First-principles data

compound	system	theory	E_a,rev (from separately adsorbed products) [eV]	apparent activation energy relative to the gas-phase reactant [eV]
reaction SiH4* → SiH3* + H* on Si-terminated CoSi2(111) precovered with 3.6 CO per nm²	surface cell area 1.12 nm²	RPBE//rev-vdW-DF2	1.02	0.92